Simulation summary

(101) tetragonal Hf2 In1 Pd2 Sb1 surface in I4̄2d, No. 122, outermost layer half a layer of Pd, subsurface HfSb, from the bulk band edges; hybrid DFT (HSE06); ionization energy 4.18 eV
Sr4Te3S in P2/c, (10-1) surface, ending in Sr over Sr2Te3S, from the bulk band edges; r2SCAN+rVV10; ionization energy 4.59 eV
CsTa(PO4)2 in C2/m, (101) surface, ending in O over O and 2 O, from the bulk band edges; hybrid DFT (HSE06); electron affinity (EA) 3.70 eV
La3SbO3 in C2/m, (10-2) surface, ending in 2 O over LaO; DFT (r2SCAN); tensile surface stress τ averaged over in-plane directions 1.1 N/m
rock-salt ZrN in Fm-3m, dilute Mg solute on Zr's site; DFT (r2SCAN) (remark: with a chemical potential of -2.72 eV for the replaced atom); E_sol relative to the pure solute element -1.53 eV
(010) Magnéli phase Ti₆O₁₁ surface in P1̄, No. 2, outermost layer O, subsurface TiO; r2SCAN+U; specific surface energy 1.10 J/m2
rhombohedral bismuth telluride in R3m, No. 160; r2SCAN+rVV10; monolayer electron affinity 4.39 eV; layer thickness z_max − z_min from atomic coordinates 7.62 Å; relaxation strain of the exfoliated layer -0.2 %; interlayer d-spacing of the bulk 10.71 Å; shortest interlayer contact 3.99 Å
monoclinic Hg2 P2 Se6 in C2/c, No. 15, substitutional Sb on the Se site, 8f (0.13, 0.2, 0.61), growth conditions giving the lowest defect formation energy; r2SCAN+rVV10 with HSE06 band edges (remark: further charges may be stable); defect formation energy at the valence band maximum (q = +3) -0.36 eV; defect formation energy at the valence band maximum (q = +2) 0.47 eV; defect formation energy at the valence band maximum (q = +1) 0.56 eV; defect formation energy at the valence band maximum (q = -1) 2.25 eV
orthorhombic Ca3 Ge1 O1 in Pnma, No. 62, neutral O monovacancy, O-rich conditions; DFT (r2SCAN); defect formation energy 7.29 eV
(201̄) monoclinic Ba2 O10 P2 U1 surface in C2/m, No. 12, outermost layer Ba, subsurface O; DFT (r2SCAN); specific surface energy 0.52 J/m2
(001) tetragonal Cd2 Hg2 Mg1 Se5 surface in I4̄m2, No. 119, outermost layer half a layer of Hg, subsurface Se and Cd, from the bulk band edges; hybrid DFT (HSE06); ionization energy 5.81 eV
MgPd4Cu3 in P4/mmm, (001) surface, ending in 2 Cu over 2 Pd; DFT (r2SCAN); work function 4.48 eV
tetragonal Be2 S1 Se1 in I4̄2d, No. 122, substitutional Li on the Be site; r2SCAN with HSE06 band edges (remark: further charges may be stable); (0/-) acceptor level above the valence band 0.67 eV; (0/-) acceptor level below the conduction band 3.02 eV
rhombohedral Bi1 Se3 Si1 in R3̄, No. 148, Si monovacancy, optimal growth conditions for forming the defect; r2SCAN+rVV10 with HSE06 band edges (remark: further charges may be stable); defect formation energy at the valence band maximum (q = -2) 1.83 eV; defect formation energy at the valence band maximum (q = -3) 3.44 eV; defect formation energy at the valence band maximum (q = -4) 5.18 eV
CaB4O7 in Pmn21, Ca vacancy; r2SCAN with HSE06 band edges; no-phonon line energy for electron trapping by the defect in charge state -1 6.43 eV; lattice reorganization energy λ (e⁻ capture, initial q = -1) 1.55 eV; avg. phonon energy (e⁻ capture at q = -1) 117 meV; lower bound on the electron–phonon coupling strength (Huang–Rhys S) for electron capture at defect charge -1 13.2; classical CC-diagram barrier to nonradiative electron trapping by a defect of charge -1 3.86 eV; peak emission energy Eem for electron capture at charge -1 (if radiative) 4.89 eV
anatase (titanium dioxide), H–Mg complex (Hᵢ–Mg_Ti); hybrid DFT (HSE06) (remark: the host may rearrange around Mg_Ti–H_i(+2)); net spin moment at charge +2 1 μ_B
(100) orthorhombic Ba3 In1 Pd3 surface in Cmcm, No. 63, outermost layer Ba3 In1 Pd3, subsurface Ba3 In1 Pd3; DFT (r2SCAN); work function 2.51 eV
monoclinic Bi1 Cu1 O2 in P2₁/m, No. 11, interstitial H atom; r2SCAN+rVV10 with HSE06 band edges; (+/-) transition level above the valence band 1.57 eV; (+/-) transition level below the conduction band 0.26 eV
orthorhombic Mg5 S1 Se4 in Immm, No. 71, substitutional Tb on the Mg site, Wyckoff site 4i, x = 0, y = 0, z = 0.41; r2SCAN with HSE06 band edges (remark: 4f levels left out); (+/0) donor level above the valence band 2.68 eV; (+/0) donor level below the conduction band 0.01 eV
RhSn in P213, (100) surface, ending in RhSn over Sn; DFT (r2SCAN); Sn surface-atom displacement along the outward normal, referenced to the slab center 0.00 Å; Rh surface-atom displacement along the outward normal, referenced to the slab center -0.27 Å
(001) orthorhombic Sc1 Zr2 surface in Cmcm, No. 63, outermost layer Sc1 Zr2, subsurface Sc1 Zr2; DFT (r2SCAN); tensile surface stress τ averaged over in-plane directions 1.3 N/m
WSb2O6 in P-1, Sn on Sb's site, site 2i at 0.38 0.92 0.33; hybrid DFT (HSE06) (remark: further charges may be stable); (+/-) transition level above the valence band 1.24 eV; (+/-) transition level below the conduction band 1.21 eV
SbP2 in C2/m; r2SCAN+rVV10; V/N 24.7 Å³/atom
(001) tetragonal Al1 C1 Sc2 Y1 surface in P4/mmm, No. 123, outermost layer YAl, subsurface Sc₂C; DFT (r2SCAN); work function 3.17 eV
hexagonal GaTe in P63/mmc, Te vacancy, in the growth that favours it most; r2SCAN+rVV10 with HSE06 band edges; formation energy with the Fermi level at midgap 1.97 eV
orthorhombic Cu1 O3 Y1 in Pbcm, No. 57, neutral O monovacancy, Wyckoff position 4c at (0.34, 0.25, 0), O-rich limit; DFT (r2SCAN); E_f (unrelaxed) 3.24 eV; total magnetic moment change ΔM 2 μ_B
HgCdSe2 in I-42d, (102) surface, ending in HgCdSe2 over HgCdSe2, from the bulk band edges; r2SCAN+rVV10; electron affinity (EA) 5.57 eV
orthorhombic Ba1 O7 Si2 Zn2 in Cmcm, No. 63, substitutional K on the Ba site; r2SCAN with HSE06 band edges (remark: further charges may be stable); full width at half maximum of the emission band at room temperature for electron capture at charge 0 0.76 eV
monoclinic Cl1 In1 S4 Sb2 in C2/m, No. 12, In-on-Sb antisite, Wyckoff position 4i (0.45, 0, 0.22), at the chemical potential limit that most favours the defect; r2SCAN+rVV10 with HSE06 band edges (remark: further charges may be stable); formation energy with the Fermi level at midgap 0.71 eV
monoclinic S6 Sc5 in C2/m, No. 12, gallium dissolved at low concentration; DFT (r2SCAN) (remark: it replaces S); solution energy E_sol at solute saturation 1.23 eV; solute relaxation volume 6.4 Å³ per solute atom
magnesium aluminate spinel, substitutional N on the O site; hybrid DFT (HSE06); full width at half maximum of the emission band at room temperature for electron capture at charge 0 0.87 eV
rhombohedral As1 Ca8 I4 P3 in R3̄m, No. 166, substitutional Li on the Ca site, Wyck. 18h, x/a = 0.16, y/b = 0.84, z/c = 0.6, allowed chemical potentials that minimize the defect's E_f; r2SCAN+rVV10 with HSE06 band edges (remark: further charges may be stable); defect formation energy at the valence band maximum (q = 0) 1.14 eV; defect formation energy at the valence band maximum (q = -1) 1.72 eV